Simulation summary

Calculations on an In atom (bonded to 5 O; 2.77 Å from the defect) at an O vacancy holding one H (charge +1; as H on metal; the missing O was bonded to 1 In and 2 Zn; nearest metals Zn at 1.8 Å, In at 2.2 Å, Zn at 2.3 Å, In at 2.8 Å and Ga at 3.1 Å) in melt-quenched amorphous InGaZnO<sub>4</sub> (quench rate 270 K/ps) with DFT-r2SCAN (remark: not checked against measurements; a learned potential made the glass; includes a lasting rearrangement of the glass; without the cell's charged background, about 0.2 eV higher per unit of positive charge; with the core hole its sign may differ) yield an initial-state contribution to the In 1s binding energy shift from the average over In atoms in the defect-free film of 0.38 eV and an initial-state ΔBE(In 1s) vs. the same atom without the defect of 0.13 eV.
Calculations on the reaction Sc(Cp)* → Sc* + (Cp)* on Sc/Si-terminated ScSi(010) (axes c < a < b) with rev-vdW-DF2 (remark: this method puts whole depositions too far uphill; the program warned about an electronic state) yield a reaction energy with each species adsorbed separately of 0.82 eV.
Calculations on the reaction Hf(NMe2)4 → Hf(NMe2)3* + NMe2* (Hf(NMe2)4 = tetrakis(dimethylamido)hafnium) at a full inhibitor layer of trichloro(propyl)silane (bound by Si(nPr)Cl3 → SiC3H7* + 3 Cl*; 1.3 per nm²) on clean W(110) (1.48 nm² cell) with r2SCAN+rVV10 (remark: not checked against measurements; the inhibitors move aside, over an unknown barrier) yield a reaction energy from the separated reactants to the adsorbed products of -1.98 eV.
With HSE06 + Boltzmann transport with a constant mean free path, we obtain for ordered Mg<sub>0.75</sub>Hg<sub>0.25</sub> (space group No. 194) (r2SCAN structure) (remark: not checked against measurements) a transverse Lorentz-force magnetoresistance Δρ/ρ (mean over three axes, B × MFP = 100 T nm) of 1.8 %, a transverse Lorentz-force magnetoresistance Δρ/ρ (mean over three axes, B × MFP = 1000 T nm) of 57 %, an ordinary (orbital) longitudinal magnetoresistance averaged over three axes at a field–mean-free-path product of 100 T nm of 0.55 % and an ordinary (orbital) longitudinal magnetoresistance averaged over three axes at a field–mean-free-path product of 1000 T nm of 11 %.
With DFT (LDA), we obtain for wurtzite GaN with 25% Sc on the cation sublattice ((0001) film at -1% biaxial strain, one quasi-random Ga36Sc12N48 cell) (remark: not checked against measurements) a piezoelectrically stiffened longitudinal sound velocity along the c axis of 7.44 km s⁻¹.
With DFT-PBEsol, we obtain for perovskite SrTiO<sub>3</sub> with 1 substitutional Ga_Ti and 1 interstitial H in 4 formula units (lowest arrangement found, stress-free, space group Pm, pseudocubic axes a ≤ b ≤ c) (remark: not checked against measurements; omits the quantum motion that keeps real SrTiO3 non-polar; includes local shifts around the defects) an average polar displacement of Ti along a of 0.004 angstrom, a mean Ti polar displacement along the b axis of 0.000 angstrom and a mean polar off-centring of titanium along the c axis of 0.130 angstrom.
With r2SCAN with half a core hole, we obtain for an O atom (neighbours Ga at 1.88 Å (which has 4 O), Zn at 1.94 Å (4 O), Ga at 2.07 Å (5 O)) in In-Ga-Zn oxide (amorphous, 3:1:2 metal atomic ratio) (defect-free, quenched sample 4, 1 eV broadening, energy scale calibrated to ZnO's measured peak) (remark: not checked against measurements; a learned potential made the glass) an O K-edge absorption intensity at the top of peak 1 of 3 (as a cross section) of 1.25 Mb, a X-ray absorption cross-section σ at the 2nd of 3 O K-edge peaks of 1.00 Mb and an O K-edge XANES peak cross-section (peak 3 of 3) of 0.52 Mb.
Calculations on the reaction AlH2(Me-amd)* → AlH2* + Me-amd* on Al/Ir-terminated IrAl(110) (Me-amd: N,N'-dimethylacetamidinate) with rev-vdW-DF2 (remark: this method missed its lab check; the barrier may be far too high, as the path may not begin at the reactant's lowest pose; DFT didn't follow the whole path) yield a transition-state energy relative to the gas-phase reactant of -2.14 eV.
Calculations on the etch step (*Si)SiBr3 → *SiBr + SiBr2(g) (SiBr2 leaving; once the site has reacted with 2 HBr) on Br-terminated Si(100)-(2×1), one Br per dimer atom (1.18 nm² cell) with RPBE//r2SCAN+rVV10 (remark: r2SCAN+rVV10 missed its lab check on desorption; includes the strain of a crowded layer) yield an energy change of reaction through to fully separated products of -1.33 eV and a desorption energy of the volatile product of -0.36 eV.
Calculations on MoOBr<sub>3</sub>* → MoBr<sub>3</sub>* + O* on Mo(110) with harmonic transition-state theory on optB88-vdW//rev-vdW-DF2 (remark: the same calculation in rev-vdW-DF2 missed its lab check on barriers; a reactant or product has no intact minimum; further bonds break past the saddle) yield a log10 of the forward rate constant in s⁻¹ at 200 °C of 5.7, a log10 of the forward rate constant in s⁻¹ at 300 °C of 6.9 and a log10 of the forward rate constant in s⁻¹ at 400 °C of 7.7.
With PBEsol on HSE06 geometries, we obtain for a vacancy on the Ga sublattice complexed with a vacancy on the N sublattice in wurtzite gallium nitride (charge +2, spin 1, about Cs symmetry, nucleus: Ga with 4 N at 1.93 to 1.95 Å, 1.93 Å from the atom with the most spin, mean of 2 alike) (remark: the isotropic part lacks core polarization) an A<sub>iso</sub>(⁶⁹Ga) of -40.6 MHz and a b(⁶⁹Ga) (axial hf term, A∥ = a + 2b) of 0.89 MHz.
With r2SCAN-D4//ωB97X-D3(BJ), we obtain for the gas-phase EI fragmentation CCl<sub>2</sub>I<sub>2</sub> + e⁻ → [CCl<sub>2</sub>I]⁺ + I + 2e⁻ a thermodynamic threshold (T = 0 K) of 9.18 eV.
Calculations on a Zn atom (bonded to 4 O at 1.93 to 2.09 Å) (the higher in coupling of 2 such) in In-Ga-Zn oxide (amorphous, 1:1:2 metal atomic ratio) (defect-free, quenched sample 6) with r2SCAN with semicore states (remark: such values missed their lab check; a learned potential made the glass) yield a nuclear quadrupole coupling constant C_Q of ⁶⁷Zn of 33.1 MHz.
Calculations on a C atom (in a molecule with no bond to the surface; bonded to 2 C and Si) of intact adsorbed SiPh(OMe)3 on hydroxylated α-cristobalite SiO<sub>2</sub>(101) (single silanols, 4.9 OH/nm²) (coverage 0.61 per nm²) with PBEsol ΔSCF on r2SCAN+rVV10 geometries (remark: not checked against measurements) yield a core-level C 1s binding-energy shift (relative to C bonded to 2 C and Si in gaseous SiPh(OMe)3) of 0.74 eV.
With a collision-limit estimate on CCSD(T)//PBE0-D3(BJ), we obtain for the gas-phase reaction SeH(NHtBu) → SeH + NHtBu (remark: not checked against measurements) a common logarithm of an upper bound on the high-pressure-limit rate constant in s⁻¹ at 200 °C of -6.3, a common logarithm of an upper bound on the high-pressure-limit rate constant in s⁻¹ at 300 °C of -2.1 and a common logarithm of an upper bound on the high-pressure-limit rate constant in s⁻¹ at 400 °C of 0.9.
Calculations on scission of COH* into CO* and H* on Si-terminated MnP-type RhSi(011) (cell axes ordered b < a < c) with r2SCAN+rVV10//rev-vdW-DF2 (remark: the same calculation in rev-vdW-DF2 missed its lab check) yield an activation energy (E<sub>a</sub>) relative to the adsorbed reactant state of 0.40 eV.
Calculations on the gas-phase dissociation InHEt⁺ → InH⁺ + C2H5 with ωB97M-V//ωB97X-D3(BJ) (remark: not checked against measurements) yield an energy change on dissociation at 0 K of 2.82 eV.
Calculations on a silicon monovacancy near the interface of Si<sub>4</sub>O<sub>5</sub>N<sub>2</sub> with the (001) face of silicon (3.3 Å into the Si from interface 2, at a site bonded to 4 Si, Fermi level at the VBM of Si, against Si) with DFT-HSE06 (remark: one site in one model; includes a wider rearrangement of the stack; probably a metastable form; not converged with the cell's size; not checked against measurements) yield a formation energy, charge state 0 of 3.27 eV.
With DFT-r2SCAN, we obtain for oxygen vacancy near the a-ZrO<sub>2</sub>/a-Al<sub>2</sub>O<sub>3</sub> interface (0.9 Å into the amorphous Al2O3 from interface 1, total charge +1, reaction: H in the O vacancy → the vacancy + H on a nearby anion) (remark: one path at one site in one model; the products have a lower arrangement; only H's modes are counted; not checked against measurements) a forward-barrier shift from zero-point motion with hydrogen of -0.036 eV, a zero-point vibrational energy (ZPVE) correction to the forward barrier height, deuterium case of -0.025 eV, a ΔE<sub>ZPE</sub>,rev (H) of -0.162 eV, a zero-point contribution to the barrier of the back reaction with deuterium of -0.115 eV, a reaction-energy shift from zero-point motion for ¹H of 0.126 eV and a ΔE<sub>ZPE</sub> (reaction, D) of 0.089 eV.
Calculations on tetragonal (P42/nmc) ZrO2 with Si on 3.12% of the cation sites and uncompensated vacancies on 3.12% of the O sites (stress-free, one quasi-random Zr31SiO62 cell) with r2SCAN+rVV10 yield a Bader charge of Si (average) of 3.30 e, a Bader charge of Zr (average) of 2.62 e and a Bader charge of O (average) of -1.36 e.
With PBE0-D3(BJ)//ωB97X-D3(BJ), we obtain for the gas-phase dissociative ionization e⁻ + BH2(OMe) → BH(OMe)⁺ + H + 2 e⁻ (remark: not checked against measurements) a thermodynamic threshold (T = 0 K) of 10.73 eV.
Calculations on the reaction Hf* + CF3COOH(g) → Hf(CF3COO)* + H* (on O) at a top Hf atom (originally bonded to 6 O) on bare monoclinic HfO2(-111) (1.31 nm² cell) with RPBE//r2SCAN+rVV10 (remark: not checked against measurements) yield a ΔE<sub>rxn</sub> for the ligand-uptake step of -1.67 eV.
With r2SCAN+rVV10, we obtain for a 6-atom Ru cluster on monolayer WSe2 (lowest heaped or upright form) (remark: its magnetic state differs between methods) a minimum intra-cluster Ru-Ru bond length of 2.48 angstrom, a shortest distance to a surface Se atom of 2.33 angstrom, a sum of the Bader charges of the cluster atoms of 0.43 e, a Σm_Hirshfeld over the cluster atoms (spin only) of 9.3 μB and a cluster adhesion energy referenced to the unrelaxed gas-phase cluster in its supported shape (positive means bound) of 4.48 eV.
With PBEsol + Landauer transport, we obtain for the asymmetric 66° (3 -2 5)/(-4 -1 5) bicrystal boundary in NiSi (MnP prototype) (remark: the same calculation in r2SCAN missed its lab check on pure metals' clean boundaries; a lower structure may exist; may depend on the cell's size; may not be converged) an area-normalized resistance of 1.81 fΩ m², a mean electron reflectivity seen from the (3 -2 5) grain of 51.9 %, a mean electron reflectivity seen from the (-4 -1 5) grain of 53.4 % and a specific Landauer conductance (per unit area) of 0.2913 ×10¹⁵ S/m².
With RPBE//r2SCAN+rVV10, we obtain for the etch step (*N)2(*NH)SiF + HCl(g) → (*N)2SiClF···*NH2 (HCl adding across the Si-N back bond (to *NH)) on β-Si3N4(0001) with 6.0 OH and 6.0 NH per nm² (1.50 nm² cell) (remark: r2SCAN+rVV10 missed its lab check on barriers; the surface is metastable, as it has a lower form) an E(TS) − E(adsorbed reactants) of 1.38 eV, a TS energy relative to isolated reactants of 1.46 eV, a backward barrier from a reaction intermediate of 0.34 eV and an overall E<sub>a</sub> (max. rise from any state to a later state) of 1.46 eV.
With DFT-r2SCAN, we obtain for interstitial H in non-crystalline Ga-Zn oxide of metal ratio Ga:Zn = 1:5 (charge -1, as a hydroxyl whose O is bonded to Zn at 2.01 Å, Zn at 2.04 Å, Zn at 2.11 Å, with the next O 1.59 Å from H) (remark: a learned potential made the glass; this method's wavenumbers just missed their lab check) a harmonic vibrational frequency of the O-H stretch of 3109 cm^-1, a length of the O–H bond of 0.992 angstrom and a net charge on H by Bader partitioning of 0.62 e.
With DLPNO-CCSD(T)/CBS//B3LYP-D4 plus ωB97M-V/SMD solvation with no outer waters and a literature proton hydration energy, we obtain for the loss of H⁺ and H<sub>2</sub>O from [TiO(C<sub>2</sub>H<sub>2</sub>O<sub>4</sub>)(H<sub>2</sub>O)<sub>4</sub>]²⁺ to give [Ti(C<sub>2</sub>O<sub>4</sub>)(OH)(H<sub>2</sub>O)<sub>3</sub>]⁺ in aqueous solution (ligand, in any protonation state: oxalate) (remark: the same calculation in ωB97M-V/SMD missed its lab check; the method's mean absolute error on like measurements is 4.4 log units) a pK_a at 25 °C of -6.3.
Calculations on the elementary step *SiCl<sub>2</sub>N(C(CH<sub>3</sub>)(NCH(CH<sub>3</sub>)<sub>2</sub>))(CH(CH<sub>3</sub>)<sub>2</sub>) → *iPr-amd + *SiCl<sub>2</sub> on CoSi<sub>2</sub>(110) (Co/Si-terminated) (iPr-amd: N,N'-diisopropylacetamidinate) with r2SCAN+rVV10//rev-vdW-DF2 (remark: not checked against measurements) yield a reaction energy with each species adsorbed separately of -0.30 eV.
With DFT-HSE06, we obtain for monoclinic (P21/c) Hf<sub>0.5</sub>Zr<sub>0.5</sub>O<sub>2</sub> with Gd on 6.25% of cation sites and F on 3.12% of anion sites (stress-free, one quasi-random Hf15Zr15Gd2O62F2 cell) (remark: not checked against measurements) an orientationally averaged ε<sub>∞</sub> of 4.30.
Calculations on CdHfO<sub>3</sub> (perovskite) (stress-free, space group R3c, pseudocubic axes a ≤ b ≤ c) with DFT-PBEsol (remark: not checked against measurements) yield a mean bridging-anion bond angle between neighbouring octahedra of 145.2 degrees and a maximum angular distortion of the unit cell from 90° of 2.4 degrees.
With r2SCAN+rVV10, we obtain for complex of Nb_Mo and a nearby H adatom in unsupported monolayer 2H-MoTe<sub>2</sub> (remark: the same atoms are lower as another defect; not checked against measurements) a binding energy E<sub>b</sub> (neutral pair from neutral constituents, energy released on pairing) of 1.14 eV.
With DFT-PBEsol, we obtain for the band of the rock of CH3 bonded to Si (the 2nd highest in wavenumber of 3 such; 2 modes per cell) at the reacting site after the step Si-H* + SiMe3(NMe2) → Si-SiMe3* + HNMe2 on 4H-SiC(0001), with one H on each top Si atom (1.0 nm² cell) (remark: the product may have lower forms) an intensity-weighted ⟨ν̃_harm⟩ of 731 cm^-1.